Computed values

crystal  system  theory  remark  result
a-In–Ga–Zn–O with cation ratio In:Ga:Zn = 5:1:3  In atom (bonded to 5 O and 1 H; to 6 O without the defect; 2.08 Å from the defect) at an O vacancy holding two H (charge +2; as one H on metal and a hydroxyl; the missing O was bonded to 2 In, 1 Ga and 1 Zn; nearest metals In at 2.2 Å, Zn at 2.2 Å, In at 2.3 Å, Ga at 2.3 Å and In at 3.4 Å)  r²SCAN  such values missed their lab check, which had only other elements; a learned potential made the glass  ¹¹⁵In nuclear quadrupole coupling constant (C_Q) 226 MHz; EFG asymmetry parameter η 0.69
a-In–Ga–Zn–O with cation ratio In:Ga:Zn = 3:2:1  In atom (bonded to 5 O; 3.20 Å from the defect) at interstitial H (charge -1; as a hydroxyl; nearest metals Ga at 2.3 Å, Ga at 2.6 Å, Zn at 2.6 Å, Ga at 2.7 Å and In at 2.9 Å)  r²SCAN  such values missed their lab check, which had only other elements; a learned potential made the glass; it may ionize in a larger cell; metals trap two of the electrons, and in HSE06 such forms are almost never as stable as charge +1  ¹¹⁵In nuclear quadrupole coupling constant (C_Q) 129 MHz; EFG asymmetry parameter η 0.66
amorphous InZnO_x (In/Zn = 5/1)  In atom (bonded to 5 O; 2.81 Å from the defect) at interstitial H (charge -1; as H on metal; nearest metals In at 1.8 Å, Zn at 1.9 Å, In at 2.8 Å, Zn at 2.9 Å and In at 2.9 Å)  LAK on r2SCAN geometries  such values missed their lab check, which had only other elements; a learned potential made the glass; usually not the lowest form at this charge  ¹¹⁵In nuclear quadrupole coupling constant (C_Q) 102 MHz
a-In–Ga–Zn–O with cation ratio In:Ga:Zn = 2:3:1  In atom (bonded to 5 O at 2.07 to 2.23 Å) (the lower in coupling of 2 such), quenched sample no. 4, free of defects  LAK on r2SCAN geometries  such values missed their lab check, which had only other elements; a learned potential made the glass; the sign means little, as η is near 1  ¹¹⁵In nuclear quadrupole coupling constant (C_Q) 188 MHz
amorphous InGaO_x (In/Ga = 1/2)  In atom (bonded to 5 O; 3.62 Å from the defect) at an O vacancy holding one H (charge +1; as H on metal; the missing O was bonded to 3 In and 1 Ga; nearest metals Ga at 1.9 Å, In at 2.1 Å, In at 2.3 Å, In at 2.7 Å and In at 3.6 Å)  HSE06 on r2SCAN geometries  such values missed their lab check, which had only other elements; a learned potential made the glass  ¹¹⁵In nuclear quadrupole coupling constant (C_Q) 206 MHz
a-In–Ga–Zn–O with cation ratio In:Ga:Zn = 4:1:1  In atom (bonded to 5 O; to 6 O without the defect; 2.84 Å from the defect) at an O vacancy (charge +2; the missing O was bonded to 3 In; nearest metals In at 2.3 Å, In at 2.4 Å, In at 2.8 Å, In at 3.6 Å and In at 3.6 Å)  HSE06 on r2SCAN geometries  such values missed their lab check, which had only other elements; a learned potential made the glass; includes a lasting rearrangement of the glass  ¹¹⁵In nuclear quadrupole coupling constant (C_Q) -317 MHz
amorphous In-Zn oxide (In:Zn = 2:1)  In atom (bonded to 5 O; 2.66 Å from the defect) at an O vacancy (charge +2; the missing O was bonded to 1 In and 3 Zn; nearest metals Zn at 1.8 Å, Zn at 2.0 Å, In at 2.7 Å, Zn at 2.7 Å and In at 3.3 Å)  LAK on r2SCAN geometries  such values missed their lab check, which had only other elements; a learned potential made the glass  ¹¹⁵In nuclear quadrupole coupling constant (C_Q) -315 MHz
amorphous InGaO_x (In/Ga = 2/1)  In atom (bonded to 6 O; 2.76 Å from the defect) at two interstitial H from a split H2 (charge 0; as one H on metal and a hydroxyl; the metals nearest to either H are In at 1.7 Å, Ga at 2.5 Å, In at 2.7 Å, In at 2.8 Å and In at 3.0 Å)  r²SCAN  such values missed their lab check, which had only other elements; a learned potential made the glass  ¹¹⁵In nuclear quadrupole coupling constant (C_Q) -255 MHz; EFG asymmetry parameter η 0.34
glassy In2O3  In atom (bonded to 6 O; 3.37 Å from the defect) at an O vacancy (charge +2; the missing O was bonded to 3 In; nearest metals In at 2.2 Å, In at 2.4 Å, In at 2.6 Å, In at 3.0 Å and In at 3.4 Å)  r²SCAN  such values missed their lab check, which had only other elements; a learned potential made the glass  ¹¹⁵In nuclear quadrupole coupling constant (C_Q) 149 MHz; EFG asymmetry parameter η 0.75
amorphous In-Ga-Zn oxide (In:Ga:Zn = 2:1:2)  In atom (bonded to 6 O at 2.07 to 2.30 Å), defect-free, quenched sample 7  LAK on r2SCAN geometries  such values missed their lab check, which had only other elements; a learned potential made the glass  ¹¹⁵In nuclear quadrupole coupling constant (C_Q) -133 MHz
amorphous In-Ga-Zn oxide (In:Ga:Zn = 10:1:1)  In atom (bonded to 6 O; 3.23 Å from the defect) at an O vacancy with one H 3.6 Å away (charge -1; as H on metal; the missing O was bonded to 3 In and 1 Zn; the metals nearest to the vacant site are In at 1.7 Å, In at 2.0 Å, In at 2.3 Å, In at 3.5 Å and In at 3.9 Å)  r²SCAN  such values missed their lab check, which had only other elements; a learned potential made the glass; it may ionize in a larger cell; metals trap two of the electrons, and in HSE06 such forms are almost never as stable as charge +1  ¹¹⁵In nuclear quadrupole coupling constant (C_Q) -182 MHz; EFG asymmetry parameter η 0.30
amorphous InGaO_x (In/Ga = 1/5)  In atom (bonded to 5 O at 2.04 to 2.19 Å), quenched sample no. 5, free of defects  r2SCAN with semicore states  such values missed their lab check, which had only other elements; a learned potential made the glass  ¹¹⁵In nuclear quadrupole coupling constant (C_Q) -177 MHz